DFT results

NiSi (nickel silicide) in Pnma, no. 62, Al impurity, chemical-potential range limited by precipitation of the pure elements or by vacancies forming spontaneously, without other compounds as competing phases by PBEsol on r²SCAN geometries (remark: not checked against measurements) => activation energy for interstitial diffusion at equilibrium under Ni-rich conditions, referenced to the most stable site 4.92 eV, activation energy for interstitial diffusion at equilibrium under Si-rich conditions, referenced to the most stable site 3.74 eV
TiC (titanium carbide) in Fm-3m, no. 225, Ag impurity, chemical-potential range limited by precipitation of the pure elements or by vacancies forming spontaneously, without other compounds as competing phases by r2SCAN (remark: not checked against measurements) => activation energy for interstitial diffusion at equilibrium under Ti-rich conditions, referenced to the most stable site 7.24 eV, activation energy for interstitial diffusion at equilibrium under C-rich conditions, referenced to the most stable site 6.44 eV
MoSi2 (molybdenum silicide) in I4/mmm, no. 139, Ti impurity, chemical-potential range limited by precipitation of the pure elements or by vacancies forming spontaneously, without other compounds as competing phases by r2SCAN (remark: not checked against measurements; may not be converged with the cell's size; this route is in doubt) => activation energy for interstitial diffusion at equilibrium under Mo-rich conditions, referenced to the most stable site 6.89 eV, activation energy for interstitial diffusion at equilibrium under Si-rich conditions, referenced to the most stable site 8.01 eV
TiSi2 (titanium silicide) in Fddd, no. 70, Mn impurity, chemical-potential range limited by precipitation of the pure elements or by vacancies forming spontaneously, without other compounds as competing phases by RPBE on r²SCAN geometries (remark: not checked against measurements) => activation energy for interstitial diffusion at equilibrium under Ti-rich conditions, referenced to the most stable site 2.18 eV, activation energy for interstitial diffusion at equilibrium under Si-rich conditions, referenced to the most stable site 3.20 eV